## LiNbO3-type ZnTiO3 (R3c), Rh on Ti's site
r²SCAN, against HSE06's band edges results
donor transition level below the conduction band minimum: 3.10 eV
acceptor CTL w.r.t. VBM: 1.94 eV
trap depth of the deepest defect level, relative to the nearest band edge: 1.94 eV

## 2H-indium monoselenide (P6_3/mmc, #194), Cl(i)
r²SCAN+rVV10, against HSE06's band edges results
donor transition level below the conduction band minimum: 0.06 eV
acceptor CTL w.r.t. VBM: 1.14 eV
trap depth of the deepest defect level, relative to the nearest band edge: 0.06 eV

## PtSi64 (R-3m), interstitial Co
r²SCAN, against HSE06's band edges results
donor transition level below the conduction band minimum: 0.38 eV
acceptor CTL w.r.t. VBM: 0.58 eV
trap depth of the deepest defect level, relative to the nearest band edge: 0.38 eV

## Bi2O2(SO4) (C2/c, #15), Li(i)
r²SCAN, against HSE06's band edges results
donor transition level below the conduction band minimum: 0.58 eV
acceptor CTL w.r.t. VBM: 3.46 eV
trap depth of the deepest defect level, relative to the nearest band edge: 0.58 eV